[DFT (r2SCAN)] bcc Mo symmetric tilt Σ9 (221)/[1-10] GB with Y solute, Mo substitutional site, 1.1 Å off the boundary plane, 1 solute/0.89 nm² (remark: this method missed its lab check): segregation energy relative to a substitutional site in bulk Mo (negative = favorable segregation) = -1.16 eV